intermetallic FeIr3Ga4 [Im-3m] was studied in PET-OMat-S (machine-learned potential), where its Hill shear modulus equals 82.74 GPa, its E_VRH equals 219.1 GPa, its elastic tensor component C11 equals 314.3 GPa, its elastic tensor component C12 equals 153.5 GPa, its elastic tensor component C44 equals 84.35 GPa and its Poisson's ratio (Voigt–Reuss–Hill average) equals 0.324.
Within rVV10, the palladium selenide PdSe [P6_3/mmc] (remark: doubtful) is found to have a mean carrier speed at the Fermi energy of 4.584 10⁵ m/s.
Cu2ZnSnS4 [C2] was studied in evGW0@r²SCAN, where its calculated bandgap equals 0.9 eV.
PbAg2GeO4 [I222] was studied in mBEEF, where its calculated bandgap equals 1.0 eV.
Within SevenNet-l3i5 (machine-learned potential), intermetallic Nb6NiAg [Pm-3] is found to have a ΔHf of 0.1 eV atom⁻¹.
B6As5Sb [Pm] (-3% biaxial strain in the (100) plane) was studied in r2SCAN, where its directional harmonic mean hole mass ⟨1/mh*⟩⁻¹ equals 0.227 m0, its ΔE vs. the undeformed cell equals 29.68 meV/atom and its ⟨σ∥⟩ (tension positive) equals -11.48 GPa.
Within r2SCAN, Ti3SbO2 [P-3m1] is found to have a density of 6.404 g/cm³, a nearest-neighbor distance averaged over all atoms of 2.264 Å, a cell length a of 3.082 Å, a lattice parameter c of 9.371 Å and an average distance from the Sb site to its 6 nearest neighbors of 2.925 Å.
C6H7N3O3 [P2_1/c] (+0.8% equibiaxial strain in (001)) was studied in RS-DDH, where its calculated minimum direct band gap equals 5.832 eV.
Within HSE06, Sc4InSnC2 [P-6m2] is found to have a minimum optical phonon frequency ω_min at the Γ point (imaginary modes negative) of 61.26 cm⁻¹.
Within HLE17, the cesium niobium oxide Cs3NbO4 [Imm2] is found to have a calculated bandgap of 4.8 eV.
Within LAK, NbWRu2Ni4Si10 [C2] (under 4.5 GPa pressure) is found to have an average DOS within approximately ±0.4 eV of the Fermi level of 0.219 states/eV per atom.
Within r2SCAN, RuCo4NiPt2 [R-3m] is found to have a ΔHf of 0.0 eV atom⁻¹.